Sc₄SbAsSe₂ (P2/m) | r²SCAN | calculated SOC-corrected band gap 0.00 eV
ordered W₀.₇₅Mo₀.₂₅B (Imm2) | r²SCAN | calculated SOC-corrected band gap 0.00 eV
AlTa₃N₄ (Pm3̄m) | r²SCAN | calculated SOC-corrected band gap 0.00 eV
La₂Ir₂AsPO₂ (P4mm) | HSE06 | calculated SOC-corrected band gap 0.00 eV